formula, space group, method, remark, formation energy per atom [eV/atom], measured
PtPdGe2, Pmc21, WC, doubtful: it includes the strain energy of another functional's geometry, -0.44, -
orthorhombic ordered Hf0.5Ti0.5Si, No. 31, SevenNet-l3i5 (machine-learned potential), -, -0.79, -
β-MoSi2, No. 180, vdW-DF-C09, doubtful: it includes the strain energy of another functional's geometry, -0.52, "MoSi2 (tetragonal, I4/mmm): formation enthalpy = -131.9 kJ/mol, or -0.4557 eV/atom"
monoclinic ordered Al0.625Ga0.375As0.5Sb0.5, No. 6, GGA-PBEsol, -, -0.20, -